We ran r²SCAN on NiVO3 (C2/m) and found that its density is 5.29 g/cm³ and its cohesive energy is 5.58 eV/atom.
We ran r²SCAN on GaGd2GeLi2 (P-6m2) and found that its largest atomic moment is 7.22 μB, its magnetisation is 1.39 T, its size of the spin polarisation at Fermi level is 42 % and its lead of parallel spins over the best other order is 23 meV per magnetic atom.